Simulation summary

We ran HSE06+D3 on VOF₃ [P4₂nm] and found that its formation energy from the elements is -2.7 eV per atom.
We ran DFT (r2SCAN) on LiLuMgAu [F-43m] and found that its formation energy from the elements is -0.5 eV per atom.
We ran r2SCAN+rVV10 on CsAu3P2H2 [P-3m1] and found that its formation energy from the elements is -0.2 eV per atom.
When Ca₂CrMoO₆ [P2₁/c] is calculated with DFT (r2SCAN), the formation energy from the elements is -2.8 eV per atom.
We ran DFT (r2SCAN) on AgTi₂S₄ [C2/m] and found that its formation energy from the elements is -1.3 eV per atom.
We ran DFT (r2SCAN) on Ba₂TiSnN₄ [P4/nmm] and found that its formation energy from the elements is -0.9 eV per atom.
When Cs₂RaBaBr₆ [Fm-3m] is calculated with r2SCAN+rVV10, the formation energy from the elements is -2.2 eV per atom.
We ran DFT (PBE) on CoAl2CrO6 [R3] and found that its formation energy from the elements is -2.2 eV per atom.